Simulation summary

Ga on Si's site next to P on Si's site in α-quartz SiO2 in P3221 (charge +1, spin 1/2, about C1 symmetry, nucleus: O with 2 Si at 1.59 to 1.64 Å, 2.59 Å from the atom with the most spin) was studied in DD-PBE0 on HSE06 geometries (remark: HSE06, which gave the structure, may spread the hole too far), where its isotropic ¹⁷O hyperfine constant A_iso equals -1.84 MHz, its axial component of the ¹⁷O hyperfine tensor, (A∥ − A_iso)/2 equals -5.01 MHz, its CQ(¹⁷O) equals -5.32 MHz and its ∫(ρ↑ − ρ↓) dV over the atom's Voronoi cell equals 0.023 electrons. Within HSE06 hybrid DFT, scandium replacing silicon in Si2N2O in Cmc21 (charge 0, spin 1/2, about C1 symmetry, nucleus: O with 2 Si at 1.62 to 1.64 Å, 2.7 Å from the atom with the most spin) is found to have an isotropic ¹⁷O hyperfine constant A_iso of -5.04 MHz, an axial component of the ¹⁷O hyperfine tensor, (A∥ − A_iso)/2 of -5.31 MHz, a CQ(¹⁷O) of -5.47 MHz, an EFG asymmetry parameter η of 0.22, a ∫(ρ↑ − ρ↓) dV over the atom's Voronoi cell of 0.028 electrons and a net s-electron spin within the atom's projector augmented-wave sphere of 0.001 electrons. Chlorine replacing oxygen paired with scandium replacing zirconium in monoclinic ZrO2 in P21/c (charge +1, spin 1/2, on the O site with 3 Zr at a mean 2.09 Å, about C1 symmetry, nucleus: O with 3 Zr at 2.04 to 2.17 Å, 2.65 Å from the atom with the most spin) was studied in DD-PBE0 on HSE06 geometries (remark: this charge is never the stable one), where its isotropic ¹⁷O hyperfine constant A_iso equals -8.70 MHz, its axial component of the ¹⁷O hyperfine tensor, (A∥ − A_iso)/2 equals -9.07 MHz, its CQ(¹⁷O) equals -0.88 MHz and its ∫(ρ↑ − ρ↓) dV over the atom's Voronoi cell equals 0.052 electrons. Ti on Hf's site next to interstitial H in HfZrO4 in Pc (polar orthorhombic phase, Hf and Zr in alternate (001) planes, charge -2, spin 1/2, about C1 symmetry, nucleus: O with 1 Ti at 2.13 Å, 2 Zr at 2.14 to 2.25 Å and 1 Hf at 2.23 Å, 2.13 Å from the atom with the most spin) was studied in r2SCAN on HSE06 geometries (remark: in a test radical the isotropic part was over 25% off the all-electron value), where its isotropic ¹⁷O hyperfine constant A_iso equals 0.88 MHz and its axial component of the ¹⁷O hyperfine tensor, (A∥ − A_iso)/2 equals -1.88 MHz. Within PBEsol on HSE06 geometries, aluminum replacing lanthanum paired with a missing oxygen atom in A-type La2O3 (charge +1, spin 1/2, on the O site with 6 La at a mean 2.73 Å, about Cs symmetry, nucleus: O with 1 Al at 1.80 Å and 3 La at 2.52 to 2.68 Å, 5.4 Å from the atom with the most spin, mean of 2 alike) is found to have an isotropic ¹⁷O hyperfine constant A_iso of -8.16 MHz, an axial component of the ¹⁷O hyperfine tensor, (A∥ − A_iso)/2 of -1.03 MHz, a CQ(¹⁷O) of -1.38 MHz and a ∫(ρ↑ − ρ↓) dV over the atom's Voronoi cell of 0.039 electrons. Within r2SCAN on HSE06 geometries, La on Zr's site next to a vacancy of O in ZrSiO4 in I41/amd (charge 0, spin 1/2, about Cs symmetry, nucleus: O with 1 Si at 1.61 Å and 2 Zr at 2.22 to 2.26 Å, 1.61 Å from the atom with the most spin) (remark: this charge is never the stable one; in a test radical the isotropic part was over 25% off the all-electron value) is found to have an isotropic ¹⁷O hyperfine constant A_iso of -58.0 MHz and an axial component of the ¹⁷O hyperfine tensor, (A∥ − A_iso)/2 of -14.4 MHz. Within DD-PBE0 on HSE06 geometries, osmium replacing titanium in rutile TiO2 (charge -1, spin 1/2, about C2h symmetry, nucleus: O with 3 Ti at 1.95 to 1.96 Å, 4.09 Å from the atom with the most spin, mean of 4 alike) is found to have an isotropic ¹⁷O hyperfine constant A_iso of -0.17 MHz, an axial component of the ¹⁷O hyperfine tensor, (A∥ − A_iso)/2 of -0.40 MHz, a CQ(¹⁷O) of 1.46 MHz and a ∫(ρ↑ − ρ↓) dV over the atom's Voronoi cell of 0.002 electrons. Germanium replacing yttrium paired with nitrogen replacing oxygen in cubic Y2O3 in Ia-3 (charge +3, spin 1/2, on the Y site with 6 O at a mean 2.28 Å, about C1 symmetry, nucleus: O with 1 Ge at 1.93 Å and 3 Y at 2.35 to 2.40 Å, 2.93 Å from the atom with the most spin) was studied in DD-PBE0 on HSE06 geometries, where its isotropic ¹⁷O hyperfine constant A_iso equals -3.91 MHz, its axial component of the ¹⁷O hyperfine tensor, (A∥ − A_iso)/2 equals -2.24 MHz, its CQ(¹⁷O) equals -4.77 MHz and its ∫(ρ↑ − ρ↓) dV over the atom's Voronoi cell equals 0.012 electrons.